Task: estimate the r2SCAN and r2SCAN+rVV10 result for monoclinic HfSn2F8 in C2/m, No. 12.
Answer: static dielectric constant 13

Task: estimate the r2SCAN and r2SCAN+rVV10 result for orthorhombic Rb2S3 in Cmc21, No. 36.
Answer: static dielectric constant 6

Q: What does r2SCAN+U and HSE06 give for BaTiF5 in C2/c?
A: The static dielectric constant is 7.

Task: estimate the DFT (r2SCAN) result for monoclinic Zn2Si2AsP3 in C2, No. 5.
Answer: static dielectric constant 12

Q: What does DFT (r2SCAN) give for monoclinic Ba4O3F2 in C2/m, No. 12?
A: The static dielectric constant is 18.

Q: What does DFT (r2SCAN) give for PtAs2 in Pa-3?
A: The static dielectric constant is 27.

Task: estimate the DFT (r2SCAN) result for ZrSe2 in P21/m.
Answer: static dielectric constant 19

Task: estimate the r2SCAN+rVV10 and PBEsol result for rhombohedral RbGdSe2 in R-3m, No. 166.
Answer: static dielectric constant 12

Task: estimate the DFT (r2SCAN) result for monoclinic Sr2RhF7 in P21/c, No. 14.
Answer: static dielectric constant 9

Q: What does r2SCAN+U and HSE06 give for cubic K2PbNi(NO2)6 in Fm-3, No. 202?
A: The static dielectric constant is 8.

Task: estimate the PBEsol+U result for triclinic CuV2O6 in P-1, No. 2.
Answer: static dielectric constant 12

Q: What does r2SCAN+U and HSE06 give for LiCoPO4 in Pnma?
A: The static dielectric constant is 8.

Q: What does DFT (r2SCAN) give for monoclinic WO3 in P21/c, No. 14?
A: The static dielectric constant is 36.
In the lab, WO3 (monoclinic, P21/c) shows a static permittivity of 1000 (298 K, approximate value).

Q: What does r2SCAN+U and HSE06 give for trigonal NiAs2O6 in P-31m, No. 162?
A: The static dielectric constant is 10.

Task: estimate the DFT (r2SCAN) result for Hf2ZrGeO8 in I-42m.
Answer: static dielectric constant 23

Task: estimate the r2SCAN+U and HSE06 result for orthorhombic BaFe2O4 in Cmc21, No. 36.
Answer: static dielectric constant 11